Simulation summary

Within SevenNet-0 (machine-learned potential), a S substitutional on C (site 2 of 2) in rhombohedral TiMoC [R3m] (substituted fraction x = 1/8) is found to have a substitution energy of 0.49 eV. A Pb substitutional on Cu in L12 PtCu3 (substituted fraction x = 1/24) was studied in PBEsol, where its substitution energy equals 0.55 eV. A Ge substitutional on Al (next to 2 As and 2 P) in tetragonal Al3PAs2 [I-4m2] (substituted fraction x = 1/15) was studied in PBEsol, where its substitution energy equals 1.80 eV. An In substitutional on Zn in tetragonal AgZnGa [I4mm] (substituted fraction x = 1/9) was studied in r2SCAN+SOC (remark: doubtful), where its substitution energy equals 0.38 eV. Within SCAN+rVV10, a Se substitutional on S (site 2 of 8) in trigonal Hf4ZrS8Te2 [P3m1] (substituted fraction x = 1/24) (remark: doubtful: it includes the strain energy of another functional's geometry) is found to have a substitution energy of 0.53 eV. Within SevenNet-l3i5 (machine-learned potential), a Sb substitutional on Ge (next to 3 Ge and 1 Si) in monoclinic ordered Ge0.25Si0.75 [Pm] (substituted fraction x = 1/8) is found to have a substitution energy of 0.77 eV. Within optB88-vdW, Hf substituting for Ti (site 4 of 4) in Ti8CN4 [P-4m2] (1 in 16) (remark: doubtful: it includes the strain energy of another functional's geometry) is found to have a substitution energy of 0.15 eV. Within r2SCAN, a Ge substitutional on Ga (site 2 of 2) in rhombohedral Ga2Al3BN6 [R3] (substituted fraction x = 1/8) is found to have a substitution energy of 3.38 eV. A Sc substitutional on Hf (site 1 of 2) in tetragonal ordered Hf0.75Zr0.25C [P4/mmm] (substituted fraction x = 1/12) was studied in r2SCAN (remark: doubtful), where its substitution energy equals 1.08 eV. Within SevenNet-l3i5 (machine-learned potential), a Gd substitutional on Nb in fergusonite yttrium niobate (substituted fraction x = 1/4) is found to have a substitution energy of 3.06 eV. A Zn substitutional on Ga in tetragonal VFe6Ga [P4/mmm] (substituted fraction x = 1/4) was studied in r2SCAN+rVV10 (remark: doubtful), where its substitution energy equals 0.48 eV. Within MACE-MPA-0 (machine-learned potential), a Co substitutional on Ru in orthorhombic La5Ru2Au [Fmmm] (substituted fraction x = 1/8) is found to have a substitution energy of 0.67 eV. An Al substitutional on In (site 1 of 3) in orthorhombic ScIn3GaN5 [Imm2] (substituted fraction x = 1/15) was studied in PBEsol, where its substitution energy equals -2.75 eV. An Au substitutional on Hg (next to 4 Te) in tetragonal ordered HgSe0.2Te0.8 [I-4] (substituted fraction x = 1/15) was studied in r2SCAN, where its substitution energy equals 0.72 eV. Within r2SCAN, a Se substitutional on O (site 1 of 2) in rhombohedral MgY2HfO6 [R3] (substituted fraction x = 1/24) (remark: doubtful: two programs disagree under PBEsol) is found to have a substitution energy of 5.45 eV. In substituting for Si (11-fold site) in Ni2Si [P-62m] (1 in 9) was studied in vdW-DF-cx (remark: doubtful: it includes the strain energy of another functional's geometry), where its substitution energy equals 1.96 eV. A K substitutional on Ag in tetragonal AgHg2BSe4 [I-4] (substituted fraction x = 1/4) was studied in HSE06 (remark: doubtful: it includes the strain energy of another functional's geometry), where its substitution energy equals -0.67 eV. Se substituting for P (site 1 of 3) in W2P3 [C2/m] (1 in 18) was studied in r2SCAN, where its substitution energy equals 0.39 eV. A Mg substitutional on Pd in cubic Pd3In7 [Im-3m] (substituted fraction x = 1/12) was studied in optPBE-vdW (remark: doubtful: it includes the strain energy of another functional's geometry), where its substitution energy equals 1.43 eV. A Si substitutional on Ge in A15 Cr3Ge (substituted fraction x = 1/8) was studied in SCAN+rVV10 (remark: doubtful: it includes the strain energy of another functional's geometry), where its substitution energy equals -0.65 eV. Within MACE-MPA-0 (machine-learned potential), Co substituting for Fe in MnFe3Si4 [R3] (1 in 12) is found to have a substitution energy of -0.28 eV. A B substitutional on C in hexagonal Hf2ZnC [P6_3/mmc] (substituted fraction x = 1/8) was studied in HSE06 (remark: doubtful: it includes the strain energy of another functional's geometry), where its substitution energy equals 1.36 eV. Within r2SCAN, a Co substitutional on Mn in Heusler MnRu2Sb (substituted fraction x = 1/8) is found to have a substitution energy of 1.12 eV. A Cl substitutional on S in tetragonal CuIn3P2S2 [P-4m2] (substituted fraction x = 1/8) was studied in PET-OMat-S (machine-learned potential), where its substitution energy equals -0.15 eV.